First-principles data

[DFT-HSE06] Sc3HfC2S2 (11-20) surface (P3m1, trigonal), 5.1 Å thin film (remark: doubtful): mean density of states in a window of roughly ±0.2 eV centred on E_F = 0.294 states/eV per atom
[DFT-PBEsol] Na10SrSn12 (I-43m, cubic), lead-for-tin substitution, 1-in-24 replacement: theoretical max. energy gap near E_F = 0.638 eV, theoretical electronic gap between occupied and empty levels = 0.638 eV
[DFT-HSE06] Ta4Pt4Al3In (P-43m, cubic): bulk elastic modulus = 190 GPa
[r2SCAN+D3(BJ)] 1T-TiS2, silicon-for-titanium substitution, 1-in-9 replacement: theoretical electronic gap between occupied and empty levels = 0.000 eV